DFT results

compound & symmetry & system & method & N↑ − N↓ summed over all Al atoms [electrons] & N↑ − N↓ summed over all Ge atoms [electrons] & N↑ − N↓ summed over all O atoms [electrons] \\
\hline
alpha-Al2O3 & R-3c & Ge on Al's site next to a vacancy of Al, charge -1, spin 1/2, about C1 symmetry & HSE06 hybrid DFT & -0.02 & 0.00 & 1.02 \\